First-principles data

| crystal | system | functional | remark | segregation energy from a substitutional site in bulk HfO2 (negative if bound) [eV] |
|---|---|---|---|---|
| Zr at a Hf site in the (110) twin boundary of the monoclinic HfO$_{2}$ polymorph | substituting on the most open Hf site, charge 0, one solute atom per 1.15 nm² | r²SCAN | not checked against measurements | -0.03 |